Simulation summary

## Ge2Sn (P-3m1), neutral Ge antisite on the Sn site, periodic cell with 24 atoms
DFT (PBEsol) results
electronic DOS in a window of about ±0.4 eV centered on the Fermi energy: 0.161 states/eV per atom

## rutile SnO2(001) surface, 8.0 Å thick film
r2SCAN meta-GGA results
⟨dNN⟩: 2.004 angstrom
film thickness measured between the outermost atomic centers: 6.615 angstrom
minimum nearest-neighbour distance: 1.962 angstrom